Simulation summary

- polar Pca2_1 Hf₀.₅Zr₀.₅O₂(001) slab between the Ti faces of two TiN(111) electrodes shorted together, 8 cation planes thick, ordered alloy, rock-salt TiN strained to fit the film, abrupt single-domain model, polarization counted from cubic fluorite, polarized from bottom to top, with one O moved from the film's outermost layer into the electrode at the bottom interface, one per 79 Å², neutral cell, planes counted from the interface that the polarization points away from: r2SCAN+rVV10 (remark: not checked against measurements; an electrode reconstructed; the vacancy moved or changed its form; the defect is spread over several sites; the film became distorted at an interface) mean cation Bader charge q_Bader in cation plane 1 2.21 e, mean cation Bader charge q_Bader in cation plane 2 2.67 e, mean cation Bader charge q_Bader in cation plane 3 2.67 e, mean cation Bader charge q_Bader in cation plane 4 2.67 e, mean cation Bader charge q_Bader in cation plane 5 2.67 e, mean cation Bader charge q_Bader in cation plane 6 2.64 e
- BaTiO₃(001) thin-film capacitor (polar tetragonal P4mm phase) with O-terminated RuO₂(110) electrodes at zero bias (short circuit), 11 cation planes thick, ending in BaO, rutile RuO2 strained to fit the film, single domain, planes counted from the interface that the polarization points away from: r2SCAN+rVV10 (remark: not checked against measurements; an interface reacted) mean cation Bader charge q_Bader in cation plane 1 1.58 e, mean cation Bader charge q_Bader in cation plane 2 2.23 e, mean cation Bader charge q_Bader in cation plane 3 1.56 e, mean cation Bader charge q_Bader in cation plane 4 2.29 e, mean cation Bader charge q_Bader in cation plane 5 1.56 e, mean cation Bader charge q_Bader in cation plane 6 2.29 e